DFT results

Crystal & Space group & Method & F$_{vib}$(50 K) [meV atom⁻¹] & F$_{vib}$(100 K) [meV atom⁻¹] & F$_{vib}$(200 K) [meV atom⁻¹] & F$_{vib}$(298 K) [meV atom⁻¹] & F$_{vib}$(600 K) [meV atom⁻¹] & F$_{vib}$(1000 K) [meV atom⁻¹] \\
\hline
Zr$_{9}$Ni$_{2}$P$_{4}$ & P4/mbm, tetragonal & DFT (r2SCAN) & 36 & 34 & 19 & -7 & -127 & -345 \\
Ca4P6N12S & I-43m & DFT (r2SCAN) & 99 & 98 & 92 & 80 & 13 & -125 \\
KNdTe$_{2}$ & R$\bar{3}$m, rhombohedral & r2SCAN+rVV10 & 17 & 10 & -20 & -62 & -234 & -523 \\
La$_{2}$ZnS$_{4}$ & Pnma, orthorhombic & r2SCAN+rVV10 & 32 & 27 & 8 & -23 & -159 & -398 \\
SrPbCdO2Br2 & Cm & DFT (r2SCAN) & 31 & 25 & 1 & -34 & -182 & -437 \\
CuZnCoF$_{6}$ & C2/c, monoclinic & r2SCAN+U & 49 & 47 & 35 & 14 & -89 & -283 \\
SrCo$_{2}$Fe(PO$_{4}$)$_{3}$ & Imma, orthorhombic & r2SCAN+U & 86 & 85 & 78 & 64 & -11 & -163 \\
Sm$_{2}$MnGa$_{6}$ & Fm$\bar{3}$m, cubic & DFT (r2SCAN) & 27 & 23 & 2 & -30 & -172 & -420 \\
half-Heusler VCoSn & F-43m & DFT (r2SCAN) & 38 & 36 & 21 & -3 & -120 & -334 \\
PdO$_{2}$ (palladium(IV) oxide) & P6$_{3}$mc, hexagonal & r2SCAN+rVV10 & 79 & 78 & 72 & 60 & -11 & -158 \\
K$_{2}$TiS$_{3}$ & C2/c, monoclinic & r2SCAN+rVV10 & 34 & 29 & 9 & -21 & -156 & -395 \\
MgIn2Se4 & R-3m & r2SCAN+rVV10 & 26 & 21 & -2 & -37 & -185 & -442 \\
BaCuScSe$_{3}$ & Cmcm, orthorhombic & DFT (r2SCAN) & 24 & 19 & -5 & -40 & -191 & -451 \\
NdOsSi$_{3}$ & I4mm, tetragonal & DFT (r2SCAN) & 40 & 37 & 21 & -4 & -124 & -341 \\
Sr2AgBiO6 & P21/c & DFT (r2SCAN) & 54 & 52 & 39 & 18 & -85 & -278 \\
Br₆Na₂U & P-3m1, trigonal & r2SCAN+U & 17 & 8 & -25 & -69 & -248 & -546 \\
ordered Hg$_{0.25}$Zn$_{0.75}$Te & Pmn2$_{1}$, orthorhombic & r2SCAN+rVV10 & 20 & 13 & -16 & -56 & -223 & -504 \\
Dy$_{2}$OS$_{2}$ & Pnma, orthorhombic & DFT (r2SCAN) & 42 & 39 & 23 & -2 & -120 & -335 \\
RbSm$_{3}$F$_{10}$ & Fm$\bar{3}$m, cubic & DFT (r2SCAN) & 43 & 40 & 26 & 2 & -113 & -323 \\
TeS & P1, triclinic & r2SCAN+rVV10 & 27 & 21 & -4 & -40 & -193 & -455 \\
Ti3ZnN & Cmcm & DFT (r2SCAN) & 54 & 52 & 42 & 23 & -73 & -258 \\
InGaIrO6 & P-31c & DFT (r2SCAN) & 70 & 69 & 60 & 45 & -37 & -201 \\
orthorhombic silver sulfocyanide & - & DFT (r2SCAN) & 72 & 66 & 45 & 15 & -113 & -337 \\
Na$_{2}$BeF$_{4}$ (disodium tetrafluoroberyllate) & P2$_{1}$/c, monoclinic & DFT (r2SCAN) & 61 & 59 & 47 & 27 & -70 & -256 \\